First-principles data

formula	system	measured	method	remark	result
B_Ge or B_Si substitutional defect at the NiSi0.5Ge0.5(10-1)/Si0.5Ge0.5(111) interface	1.88×10¹⁴ per cm²	-	r²SCAN	an idealized interface; this method failed its lab check	energy relative to the main interface site (in place of Si, in the interior of Si0.5Ge0.5) 0.63 eV; energy relative to the main interface site (in place of Ge, in the interior of Si0.5Ge0.5) 0.64 eV; energy relative to the main interface site (in place of Si, in the sixth atomic layer of Si0.5Ge0.5) 0.53 eV; energy relative to the main interface site (in place of Si, in the third atomic layer of Si0.5Ge0.5) 0.35 eV; energy relative to the main interface site (in place of Ge, in the first atomic layer of Si0.5Ge0.5) 0.00 eV; energy relative to the main interface site (in place of Ge, in the first atomic layer of NiSi0.5Ge0.5) 0.18 eV
interface between Ta3Ca and a-Al2O3	-	-	r²SCAN	a learned potential made the glass	work function of the parted electrode 2.701 eV; unrelaxed work of separation 2.219 J/m²
Ca/c-BN(110) interface	-	-	r²SCAN	-	interface energy 2.45 J/m²
interface between largely disordered Ca3Mo and a-HfO2, interfacial oxygen 7 nm⁻²	-	-	r²SCAN with HSE06 band edges	a learned potential made the glass; doubtful	hole barrier 4.632 eV
interface between crystalline Mo3NbN4 and a-Al2O3	-	-	r²SCAN	a learned potential made the glass; this method failed its lab check	effective work function 3.572 eV
Ge(110)/cubic CdS(110) stack	-	the interface of Ge with CdS: valence band offset 1.75 eV (in size)	r²SCAN+rVV10 with dielectric-dependent hybrid r²SCAN band edges	-	valence offset (film less substrate) 2.07 eV
Pm-3m CoGa(111) on I4/mcm TlInSe2(100)	-	-	r²SCAN+rVV10 with HSE06 band edges	this method failed a lab check: a barrier's change between two metals on one substrate	hole barrier 0.62 eV
interface between W3Mg and a-Al2O3	-	-	r²SCAN with HSE06 band edges	a learned potential made the glass; doubtful	hole barrier 4.864 eV